Computed values

With r²SCAN, we obtain for a carbon dopant on an oxygen site in low quartz (SiO₂) (charge +2, atom: Si with 3 O at 1.57 to 1.78 Å and 1 C at 1.93 Å, part of the defect) a ground-state Bader charge of Si of 3.06 e and a shift in the QTAIM atomic charge of Si from its value in the defect-free crystal of -0.17 e.